Simulation summary

Pca2_1 Hf₀.₅Zr₀.₅O₂:(Al,Ce) with 6.25% Al and 3.12% Ce on the cation sublattice and 1.56% charge-compensating V_O on the O sublattice (stress-free, one quasi-random Zr15Hf14Al2CeO63 cell, uniform polarization reversal with the polar and spacer layers swapping roles) was studied in DFT-PBEsol (remark: not checked against measurements), where its switching barrier equals 41.3 meV per formula unit, its energy of the reversed state relative to the start, with the dopants left in place equals 14.4 meV per formula unit and its spontaneous polarization (half the charge switched along c) equals 46.9 μC/cm².